When CaYAgS3 [C2/m] is calculated with r²SCAN, the pressure derivative of the band gap is -51.8 meV/GPa, the calculated volume deformation potential of the band gap aV is 3.41 eV, the calculated aV (lowest direct gap) is 3.34 eV and the K is 65.8 GPa.

When Sn2P2S6 [C2/m] is calculated with r2SCAN+rVV10, the pressure derivative of the band gap is -336 meV/GPa, the calculated volume deformation potential of the band gap aV is 5.20 eV, the calculated aV (lowest direct gap) is 5.08 eV and the K is 15.5 GPa.